Simulation summary

Crystal, System, Method, Perpendicular kinetic energy E⊥ of H2S at 24.99 fs [eV], Perpendicular kinetic energy E⊥ of H2S at 53.59 fs [eV], Perpendicular kinetic energy E⊥ of H2S at 90.99 fs [eV], Perpendicular kinetic energy E⊥ of H2S at 137.19 fs [eV], Perpendicular kinetic energy E⊥ of H2S at 194.39 fs [eV]
"zinc-blende ZnS(110), with one H2S for each top Zn, a third of them split into SH and H", "recoil ejection of H2S from the surface, single trajectory, recoil energy 0.8605 eV, whole H2S group kicked along the outward surface normal, 1 S–Zn bond to the surface, group's S atom 0.76 Å below the topmost atom, 1.22 nm² cell, 0 K", r2SCAN molecular dynamics, 0.66, 0.41, 0.25, 0.16, 0.12